{"compound": "monoclinic SrYCuS₃", "space_group": "P2₁/m", "method": "r2SCAN meta-GGA", "mean Bader charge (Sr) [e]": 1.55, "mean Bader charge (Y) [e]": 2.01, "mean Bader charge (Cu) [e]": 0.39, "mean Bader charge (S) [e]": -1.32}
{"compound": "Cs5Br4F", "space_group": "I4", "method": "r2SCAN+rVV10", "mean Bader charge (Cs) [e]": 0.84, "mean Bader charge (Br) [e]": -0.83, "mean Bader charge (F) [e]": -0.89}
{"compound": "RuAgP", "space_group": "P4/nmm", "method": "r2SCAN meta-GGA", "mean Bader charge (Ru) [e]": -0.01, "mean Bader charge (Ag) [e]": 0.25, "mean Bader charge (P) [e]": -0.24}
{"compound": "tetragonal BaSr₂Ca₂F₁₀", "space_group": "I4/mmm", "method": "r2SCAN meta-GGA", "mean Bader charge (Ba) [e]": 1.70, "mean Bader charge (Sr) [e]": 1.72, "mean Bader charge (Ca) [e]": 1.71, "mean Bader charge (F) [e]": -0.86}